Calculated properties

When the second transition state in the aqueous cleavage of the Si-Ge bond of SiF3-Ge(GeH3)3 (a cluster model of SiGe) by water (3 further explicit waters, in pure water, associative path; at this point: Si-Ge breaks) is calculated with ωB97M-V/SMD//B3LYP-D4, the Si-Ge Wiberg bond order (bond to the leaving group) is 0.19, the intrinsic atomic orbital charge on the central Si is 2.05 e and the intrinsic atomic orbital charge on the leaving Ge is -0.40 e.

When an In atom (bonded to 5 O; 2.84 Å from the defect) at an O vacancy with one H 4.0 Å away (charge -1; as H on metal; the missing O was bonded to 2 In and 2 Zn; the metals nearest to the vacant site are In at 1.3 Å, In at 1.7 Å, In at 2.8 Å, Zn at 3.8 Å and Ga at 3.8 Å) in In-Ga-Zn oxide (amorphous, 3:1:2 metal atomic ratio) is calculated with HSE06 on r2SCAN geometries (remark: such values missed their lab check, which had only other elements; a learned potential made the glass; metals trap two of the electrons, and in HSE06 such forms are almost never as stable as charge +1), the quadrupole coupling C_Q of ¹¹⁵In is 457 MHz.

When an O atom (bonded to 2 Si at 1.71 to 1.76 Å and 1 Zr at 2.17 Å; 1.5 Å from the defect's centre; 0.7 Å into the amorphous SiO2 from the interface) at an O vacancy (charge +2; 0.3 Å into the amorphous ZrO2 from the interface) in a stack of amorphous ZrO2 on amorphous SiO2 is calculated with HSE06 (remark: one small model of the interface; includes a wider rearrangement of the stack; atoms move off their sites), the intrinsic-atomic-orbital (IAO) charge of O (ground state) is -0.89 e.

When a chlorine–scandium defect pair (Cl_O–Sc_Zr) in monoclinic zirconium(IV) oxide (charge +1, spin 1/2, on the O site with 3 Zr at a mean 2.09 Å, about C1 symmetry, nucleus: O with 4 Zr at 2.16 to 2.27 Å, 2.82 Å from the atom with the most spin) is calculated with HSE06 (remark: this charge is never the stable one), the net p spin on the atom (in its PAW sphere) is 0.017 electrons.

We ran transition-state theory on rev-vdW-DF2//r2SCAN+rVV10 on the etch step (*Ge)GeCl3 + *Ge-Cl → *Ge + *Ge + GeCl4(g) (GeCl4 leaving, with a neighbour's Cl; once the site has reacted with 2 Cl2) on Si0.5Ge0.5(100)(2×1) with one Cl per dimer atom (Ge site starting with three Ge–Cl bonds (2.17, 2.17, 2.18 Å) and one Ge–Ge bond (2.57 Å), 1.22 nm² periodic cell) (remark: r2SCAN+rVV10 missed its lab check on barriers; a lower path may exist; includes the strain of a crowded layer; one random arrangement of the alloy) and found that its log10 of the rate constant of crossing the barrier in s⁻¹ (from an intermediate, 25 °C) is 0.4, its log10 of the rate constant of crossing the barrier in s⁻¹ (from an intermediate, 250 °C) is 5.7 and its log10 of the rate constant of crossing the barrier in s⁻¹ (from an intermediate, 600 °C) is 8.5.

We ran LAK on r2SCAN geometries on an O vacancy holding one H (charge 0; as H on metal; the missing O was bonded to 1 Ga and 3 Zn; nearest metals Zn at 1.5 Å, Zn at 1.9 Å, Zn at 2.3 Å, Ga at 2.5 Å and In at 3.6 Å) in In-Ga-Zn oxide (amorphous, 1:3:6 metal atomic ratio) (remark: not checked against measurements; a learned potential made the glass; it may ionize in a larger cell; this form is never the stable one in HSE06) and found that its standard deviation of the whole ESR pattern from In, Ga and H hyperfine splittings is 17.1 mT, its standard deviation of the whole ESR pattern from In, Ga and H hyperfine splittings (without the nucleus that adds most) is 4.7 mT and its participation ratio of the spin (as a share of a cell of about 150 atoms) is 0.056.

When an ordered monolayer of the thiol C11H22S (R-SH → RS* + ½ H2, R = undec-10-enyl) on bare (111)-oriented iridium surface (4.49 molecules/nm², 2 per cell) is calculated with rev-vdW-DF2 (remark: this kind of calculation missed its lab check), the monolayer thickness (from the uncoated surface's top atom to the molecules', not counting H) is 12.9 Å.

When indium-site barium in indium mononitride (InN) is calculated with DD-RSH-CAM (remark: this charge state isn't settled), the distance from the Ba atom to its nearest neighbour, N (charge +1) is 2.47 Å, the displacement of the Ba atom from the lattice site (charge +1) is 0.22 Å, the distance from the Ba atom to its nearest neighbour, N (charge 0) is 2.48 Å and the displacement of the Ba atom from the lattice site (charge 0) is 0.22 Å.